Calculated properties

Calculations on MoWO5 (Amm2) (lattice fixed to that of TiWO5) with DFT-PBEsol yield an average nearest-neighbor distance of 1.891 angstrom and an average distance from the Mo site to its 5 nearest neighbors of 1.919 angstrom.
Calculations on Sn2GePb5 (P3m1) with DFT-PBE (remark: doubtful: it includes the strain energy of another functional's geometry) yield a formation energy of 0.24 eV atom⁻¹.